compound; space group; system; functional; result
Zn8BS9; Cm; close pair; HSE; "calculated widest band gap in the vicinity of the Fermi level 2.853 eV; calculated occupied-unoccupied gap 0.133 eV"
IrCuS₂; C2/m; (100) slab, 17.5 Å thick; r²SCAN; E_vac − E_CBM 3.46 eV